Simulation summary

Crystal; Theory; Remark; Result
magnesium telluride (11-20)/tetragonal zirconia(001); r²SCAN+rVV10 with HSE06 band edges; -; "valence band discontinuity ΔE_v (positive if higher in MgTe) 3.01 eV; conduction band discontinuity ΔE_c (positive if higher in MgTe) 0.43 eV"
AlInAs₂(100) [zincblende (110)]/iron trigallide (001) junction; r²SCAN+rVV10; -; "ideal work of separation (W_sep) 1.62 J/m2; minimum atom–atom distance between film and substrate 2.42 Å; interface dipole barrier 0.43 eV"
a-ZrO₂ covered by crystalline W₃MoN₄; DFT (r2SCAN); "a learned potential made the glass; this method failed its lab check"; effective work function 3.925 eV
ZrW2 on 4H-SiC(000-1); DFT (r2SCAN); -; interfacial energy σ 0.72 J/m2
zirconium carbide (100)/molybdenum disilicide (001) junction; r²SCAN+rVV10; -; "ideal work of separation (W_sep) 3.95 J/m2; minimum atom–atom distance between film and substrate 1.90 Å; ΔΦ (ZrC relative to MoSi₂) -0.72 eV"
ScCo on H-terminated diamond(110); DFT (r2SCAN); -; interfacial energy σ 1.29 J/m2
Cu₃Sn(001)/barium carbonate (100) junction; r²SCAN+rVV10; -; "minimum atom–atom distance between film and substrate 2.22 Å; interface dipole barrier 1.04 eV"
monoclinic HZO(001) [ferroelectric hafnia (100)]/Ca₃SnO(100); r²SCAN+rVV10 with HSE06 band edges; -; "valence band discontinuity ΔE_v (positive if higher in HfZrO₄) -5.18 eV; conduction band discontinuity ΔE_c (positive if higher in HfZrO₄) 0.30 eV"
yttrium dodecaboride on boron arsenide (001); DFT (r2SCAN); -; interfacial energy σ 1.59 J/m2
magnesium bismuthate (110)/tetragonal barium titanate (110) junction; r²SCAN+rVV10; -; "ideal work of separation (W_sep) 1.51 J/m2; minimum atom–atom distance between film and substrate 2.10 Å; interface dipole barrier 1.49 eV"
TaPd₂ on β-Ga₂O₃(010); r²SCAN with HSE06 band edges; this method failed its lab check; "Schottky barrier height for electrons 0.35 eV; Schottky barrier height for holes 3.83 eV"
a-HfO₂ covered by crystalline Al₃Re; r²SCAN with HSE06 band edges; "a learned potential made the glass; doubtful"; Schottky barrier height for holes 4.312 eV
tungsten diphosphide on aluminum nitride (10-10); DFT (r2SCAN); -; interfacial energy σ 1.89 J/m2
indium phosphide/In₀.₆₂₅Al₀.₃₁₂₅Ga₀.₀₆₂₅As₀.₈₇₅P₀.₁₂₅ heterojunction, (001) orientation, at the in-plane lattice constant of InP; HSE06 with spin–orbit coupling; -; "conduction band discontinuity ΔE_c (positive if higher in In₀.₆₂₅Al₀.₃₁₂₅Ga₀.₀₆₂₅As₀.₈₇₅P₀.₁₂₅) 0.019 eV; valence band discontinuity ΔE_v (positive if higher in InP) -0.241 eV; calculated band gap of InP 1.384 eV; calculated band gap of In₀.₆₂₅Al₀.₃₁₂₅Ga₀.₀₆₂₅As₀.₈₇₅P₀.₁₂₅ 1.162 eV"
YPt₂(111)/rhombohedral indium monoselenide (0001) junction; r²SCAN+rVV10; -; "minimum atom–atom distance between film and substrate 2.46 Å; interface dipole barrier -1.34 eV"
In0.0625Al0.9375As0.5P0.5/In0.125Al0.875As on GaAs(001); HSE06 with spin–orbit coupling; -; "conduction band discontinuity ΔE_c (positive if higher in In₀.₁₂₅Al₀.₈₇₅As) 0.196 eV; valence band discontinuity ΔE_v (positive if higher in In₀.₀₆₂₅Al₀.₉₃₇₅As₀.₅P₀.₅) -0.288 eV; calculated band gap of In₀.₀₆₂₅Al₀.₉₃₇₅As₀.₅P₀.₅ 1.961 eV; calculated band gap of In₀.₁₂₅Al₀.₈₇₅As 1.869 eV"
Ta₂Ni on aluminum nitride (10-10); DFT (r2SCAN); -; interfacial energy σ 2.22 J/m2
cubic zirconia(111)/lanthanum phosphide (100); r²SCAN+rVV10 with HSE06 band edges; -; "valence band discontinuity ΔE_v (positive if higher in ZrO₂) -3.56 eV; conduction band discontinuity ΔE_c (positive if higher in ZrO₂) 1.36 eV"
iridium(001) on a TiO2-terminated cubic perovskite-structured strontium titanate (001) substrate; r²SCAN+rVV10; this method failed a lab check: a work of adhesion's change between two substrates; "separation work 1.96 J/m2; W_adh (upper limit 2 × metal surface energy) 1.96 J/m2; wetting angle θ 117 °"
ruthenium aluminide (110) on a hafnium oxide (210) (polar orthorhombic hafnia type) substrate; r²SCAN+rVV10; -; interlayer distance at the interface 1.76 Å
MgIn on AlGaN₂(0001); DFT (r2SCAN); -; interfacial energy σ 0.67 J/m2
zinc oxide/Mg₀.₀₆₂₅Cd₀.₁₂₅Zn₀.₈₁₂₅O heterojunction, (10−10) orientation, at the in-plane lattice constant of ZnO; HSE06 with spin–orbit coupling; -; "conduction band discontinuity ΔE_c (positive if higher in Mg₀.₀₆₂₅Cd₀.₁₂₅Zn₀.₈₁₂₅O) -0.193 eV; calculated band gap of ZnO 2.471 eV; calculated band gap of Mg₀.₀₆₂₅Cd₀.₁₂₅Zn₀.₈₁₂₅O 2.249 eV"
antimony(0001) on a zirconia(−111) (baddeleyite type) substrate; r²SCAN+rVV10; this method failed a lab check: a work of adhesion's change between two substrates; "separation work 0.43 J/m2; W_adh (upper limit 2 × metal surface energy) 0.43 J/m2; wetting angle θ 64 °"
Ga₀.₅Al₀.₅Sb/In₀.₁₂₅Al₀.₈₇₅As₀.₁₂₅Sb₀.₈₇₅ heterojunction, (001) orientation, at the in-plane lattice constant of GaSb; HSE06 with spin–orbit coupling; -; "conduction band discontinuity ΔE_c (positive if higher in In₀.₁₂₅Al₀.₈₇₅As₀.₁₂₅Sb₀.₈₇₅) 0.058 eV; valence band discontinuity ΔE_v (positive if higher in Ga0.5Al0.5Sb) 0.205 eV; calculated band gap of Ga0.5Al0.5Sb 1.184 eV; calculated band gap of In₀.₁₂₅Al₀.₈₇₅As₀.₁₂₅Sb₀.₈₇₅ 1.447 eV"
Pb₂As₂Te₅ in bilayer form; r²SCAN+rVV10; -; "normal interface stiffness (K_nn) 27.0 GPa/nm; tangential interface stiffness (K_t) 17.5 GPa/nm; interlayer distance between facing atomic planes 2.826 Å"
zirconium silicate (110)/ruthenium aluminide (100) junction; r²SCAN+rVV10; this method missed its lab check; "static dielectric constant κ of the film's parent bulk crystal perpendicular to the interface 12.5; bulk ε_∞ of the film material along the surface normal 3.83"
Hf₂Au on zinc selenide (110); r²SCAN with HSE06 band edges; this method failed its lab check; "Schottky barrier height for electrons 0.40 eV; Schottky barrier height for holes 1.89 eV"
niobium monoboride on β-Ga₂O₃(100); r²SCAN with HSE06 band edges; this method failed its lab check; "Schottky barrier height for electrons 0.16 eV; Schottky barrier height for holes 4.03 eV"
RbHoO₂(10-14)/CaZnF₄(112); r²SCAN+rVV10 with HSE06 band edges; 4f levels left out; "valence band discontinuity ΔE_v (positive if higher in RbHoO₂) 3.21 eV; conduction band discontinuity ΔE_c (positive if higher in RbHoO₂) 0.45 eV"
hafnium monosilicide on diamond(111); DFT (r2SCAN); -; interfacial energy σ 3.86 J/m2
hafnium silicate (100) with a dysprosium(0001) overlayer; r²SCAN+rVV10 with HSE06 band edges; "this method failed a lab check: a barrier's change between two metals on one substrate; 4f levels left out"; "Schottky barrier height for electrons 1.59 eV; Schottky barrier height for holes 5.70 eV"
Er₅Si₃ on germanium(001); DFT (r2SCAN); -; interfacial energy σ -0.60 J/m2